Calculated properties

transition-state theory on rev-vdW-DF2//r2SCAN+rVV10 (no better than guessing on published processes) predicts that the initial uptake of tetrakis(ethylmethylamido)hafnium with no inhibitor on natively oxidized Cu (modeled by Cu$_{2}$O(100), 5.6 μ-OH/nm²) vs amorphous SiO$_{2}$ (4.1 OH/nm²) (partial pressure of the precursor: 10 Pa) (remark: this method missed its lab check on sticking probabilities; first steps on ideal surfaces, not a film's selectivity; one patch of a glass that a learned potential made; the slab has a lower form; this approach missed its lab check on selectivity; uptake on SiO2 may be too high; uptake on oxidised Cu may be too high) has a log10 of the uptake rate on oxidised Cu over that on SiO2 (150 °C) of 0.0, a log10 of the uptake rate on oxidised Cu over that on SiO2 (250 °C) of 0.0 and a log10 of the uptake rate on oxidised Cu over that on SiO2 (350 °C) of 0.0.